Simulation summary

Ga3SiCN3 (Pm) was studied in DFT-r2SCAN, where its lattice thermal conductivity in its best direction at 300 K by the Boltzmann equation in r2SCAN equals 152.75 W/(m K).
Within r²SCAN+rVV10, ordered CsSb0.5As0.5 (P212121) is found to have a shear modulus of 5 GPa and a Young's modulus of 14 GPa.
The (102) surface of ScMnRh2 (P4/mmm) was studied in DFT-r2SCAN, where its surface energy equals 1.88 J/m².
Within HSE06, with r²SCAN's spin-orbit correction, ZrBaO3 (I4/mcm) (wavelength: 193, thickness: 2000, diameter: 80, bias: 5, gap: HSE06, bands: semilocal) is found to have a theoretical band gap in the photodiode of 4.69 eV.